Calculations on the N–N complex (N$_{C}$–N$_{C}$) in cubic diamond (carbon) (charge 0, atom: C with 1 N at 1.45 Å and 3 C at 1.52 to 1.55 Å, 1.4 Å from the defect) with PBEsol ΔSCF on r²SCAN geometries (remark: such values missed their lab check) yield a core-level C 1s binding-energy shift (relative to the perfect crystal) of 0.71 eV.